First-principles data

InCp adsorbed on bare wurtzite ZnO(10-10), undissociated, 0.75 molecules/nm² by r2SCAN+rVV10 (remark: partly dissociated, with a bond stretched by over 18%) -> largest-magnitude change in In-C bond length on adsorption (signed) 1.295 Å